| Crystal | Space group | Functional | Result |
|---|---|---|---|
| C5 Ca4 Rh3 | No. 12 | r2SCAN | dNN(C–C) 1.28 Å; shortest Rh–C bond length 1.94 Å; shortest Ca–C bond length 2.53 Å |
| Bi1 In2 Sr1 | No. 123 | r2SCAN+rVV10 | dNN(In–In) 3.38 Å; shortest Sr–Bi bond length 3.38 Å |
| Pd6PtAg | Fm-3m | r2SCAN | shortest Pd–Ag bond length 2.78 Å; dNN(Pd–Pd) 2.78 Å; shortest Pd–Pt bond length 2.78 Å |
| Ca4 Ni5 O18 Te3 | No. 15 | r2SCAN+U | shortest Te–O bond length 1.90 Å; shortest Ni–O bond length 1.93 Å; shortest Ca–O bond length 2.20 Å |
| Ga1 Rh1 Sc1 | No. 189 | r2SCAN | shortest Rh–Ga bond length 2.56 Å; shortest Sc–Rh bond length 2.78 Å |
| La1 Mg1 Ni4 | No. 216 | r2SCAN | dNN(Ni–Ni) 2.46 Å; shortest Mg–Ni bond length 2.93 Å; shortest La–Ni bond length 2.94 Å |
| LaBi2O4Te | P4/mmm | r2SCAN | shortest Bi–O bond length 2.24 Å; shortest La–O bond length 2.49 Å; shortest Bi–Te bond length 3.79 Å |
| AsOF | P21/c | r2SCAN+rVV10 | shortest As–O bond length 1.77 Å; shortest As–F bond length 1.78 Å |
| As2 Ba2 Ga2 P1 | No. 12 | r2SCAN+rVV10 | shortest Ga–P bond length 2.36 Å; shortest Ga–As bond length 2.57 Å; shortest Ba–P bond length 3.12 Å |
| C1 Si1 V3 | No. 62 | r2SCAN | shortest V–C bond length 1.97 Å; shortest V–Si bond length 2.47 Å |
| ordered Ba₁.₅Sr₁.₅Pd₂ | No. 38 | r2SCAN | dNN(Pd–Pd) 2.85 Å; shortest Sr–Pd bond length 3.25 Å; shortest Ba–Pd bond length 3.32 Å |
| Ga2 La2 Sn1 | No. 63 | r2SCAN | dNN(Ga–Ga) 2.45 Å; shortest Ga–Sn bond length 2.73 Å; shortest La–Sn bond length 3.28 Å; shortest La–Ga bond length 3.30 Å |